Calculated properties

According to GGA-PBEsol, Mn3Fe6Co4Ni2 in P-1 (remark: doubtful) has a ΔH$_f$ of 0.03 eV atom⁻¹.

At the GGA-PBEsol level, CoPdCuSn in P3m1 shows a ΔH$_f$ of 0.18 eV atom⁻¹.

At the r2SCAN+SOC level, MgPtPd4 in Cmmm (remark: doubtful: it includes the strain energy of another functional's geometry) shows a ΔH$_f$ of -0.36 eV atom⁻¹.

According to GGA-PBEsol, Ga$_4$Bi$_3$SbS$_8$ in R$\bar{3}$m has a ΔH$_f$ of -0.35 eV atom⁻¹.

According to vdW-DF, Zr$_4$PdAg in P4/mmm (remark: doubtful: it includes the strain energy of another functional's geometry) has a ΔH$_f$ of -0.30 eV atom⁻¹.

According to r2SCAN meta-GGA, In$_6$AlP$_7$ in R3m has a ΔH$_f$ of -0.41 eV atom⁻¹.

According to r2SCAN+rVV10, Zr$_4$RuOs$_3$Fe$_4$Sn$_4$ in P$\bar{4}$3m has a ΔH$_f$ of -0.22 eV atom⁻¹.

According to DFT-LDA, Pb8Se5S in C2/m (remark: doubtful: it includes the strain energy of another functional's geometry) has a ΔH$_f$ of -0.40 eV atom⁻¹.

According to r2SCAN-L, ZrTeHI in R3m (remark: doubtful: it includes the strain energy of another functional's geometry) has a ΔH$_f$ of -0.97 eV atom⁻¹.

According to r2SCAN+rVV10, BeZn$_2$Te$_3$ in Imm2 (remark: doubtful: it includes the strain energy of another functional's geometry) has a ΔH$_f$ of -0.50 eV atom⁻¹.

According to DFT-LDA, ZrSn$_3$S$_4$Se$_4$ in C2/m (remark: doubtful: it includes the strain energy of another functional's geometry) has a ΔH$_f$ of -0.61 eV atom⁻¹.

According to BEEF-vdW, Na$_3$FeSiCO$_7$ in P2$_1$/m (remark: not the ground state; doubtful: it includes the strain energy of another functional's geometry) has a ΔH$_f$ of -1.96 eV atom⁻¹.